Crystal, Symmetry, System, Functional, Remark, Result
CdZnTe2, R3m, -3% biaxial strain in the (0001) plane, vdW-DF-cx+U, -, strain energy Es 13.95 meV/atom; average in-plane stress (tensile positive) -2.473 GPa
Ni₅CuGa₄, P4/mmm, -, MACE-MPA-0 (machine-learned potential), -, formation energy per atom -0.31 eV per atom
Ni3Ag7, C2/m, -, PET-OMat-S (machine-learned potential), without LO-TO splitting, highest Γ-point phonon frequency 194 cm^-1
SnSi5, P3m1, -, GFN1-xTB (tight binding), -, volume per atom 23.5 Å³ per atom
CrAl, I4₁/amd, -, TASK, -, DOS near EF (about ±0.2 eV) 0.509 states/eV per atom; spin polarisation near the Fermi level -25.32 %; largest on-site spin moment 3.264 μB
IrRhZnGa, F-43m, -, HSE06, -, DOS near EF (about ±0.2 eV) 0.194 states/eV per atom; Fermi velocity averaged over the Fermi surface 11.47 10⁵ m/s
Mo5Ge3, I4/mcm, -0.75% uniaxial strain along [110], PET-OMat-S (machine-learned potential), -, volume per atom 15.2 Å³ per atom
B3N2P, Fmm2, at 2 GPa, r2SCAN+D3(BJ), -, volume per atom 10.9 Å³ per atom